Computed values

bare TiN(100), bis(ethylcyclopentadienyl)ruthenium adsorbed on a full inhibitor layer of trimethoxy(phenyl)silane (bound by SiPh(OMe)3 → SiC8H11O2* + CH3O*; 1.1 per nm²), less one molecule per cell,, 1.78 nm² cell / r2SCAN+rVV10 / shortest distance from the molecule's C to the surface's Ti: 2.76 Å / height of the precursor's Ru above the undisturbed layer's top heavy atom: 1.5 Å / net Bader charge of the adsorbed molecule: -0.06 e